DFT results

[r2SCAN meta-GGA] MoO₈V₂ (P1): total magnetic moment per atom = 0.00 μB/atom
[r2SCAN meta-GGA] H₆MgSi (R3̄): total magnetic moment per atom = 0.00 μB/atom
[vdW-DF3-opt2] rhombohedral diantimony tritelluride: total magnetic moment per atom = 0.00 μB/atom
[r2SCAN+rVV10] aluminium orthovanadate (AlVO₄) (P2/c): total magnetic moment per atom = 0.00 μB/atom
[r2SCAN meta-GGA] RhVO4 (Cmmm): total magnetic moment per atom = 0.03 μB/atom
[r2SCAN meta-GGA] Ge₃MnTe₄ (R3m): total magnetic moment per atom = 0.00 μB/atom
[r2SCAN meta-GGA] spinel lithium zinc niobate: total magnetic moment per atom = 0.00 μB/atom
[r2SCAN meta-GGA] B₂ReTcW₂ (Cm): total magnetic moment per atom = 0.00 μB/atom
[r2SCAN+rVV10] Br₆Cd₂Zn (Cm): total magnetic moment per atom = 0.00 μB/atom
[r2SCAN+rVV10] disilver dichromate (Ag₂Cr₂O₇) (C2/m): total magnetic moment per atom = 0.00 μB/atom
[r2SCAN+rVV10] RbNaAsH (P3m1): total magnetic moment per atom = 0.00 μB/atom
[HSE06 hybrid DFT] AsSbZn (I2₁2₁2₁): total magnetic moment per atom = 0.00 μB/atom
[r2SCAN meta-GGA] TaVC (P3m1): total magnetic moment per atom = 0.00 μB/atom
[r2SCAN meta-GGA] Fe₄HV₂ (P4/mmm): total magnetic moment per atom = 1.04 μB/atom
[optB86b-vdW] BiCl₂InS₂ (P2₁/m): total magnetic moment per atom = 0.00 μB/atom
[r2SCAN meta-GGA] TiGaAl2 (I4/mmm): total magnetic moment per atom = 0.00 μB/atom